First-principles data

At the HSE06 hybrid DFT level, the Sc(Nb) defect in Nb3Al2C (P4132, cubic) (1 of 12 replaced) shows a calculated gap between filled and empty levels of 0.000 eV.
According to r2SCAN meta-GGA, eitelite Na2MgC2O6 has a lattice constant a of 4.923 Å and a lattice constant c of 16.18 Å. Experiment gives it a = 4.96, c = 16.53 Å.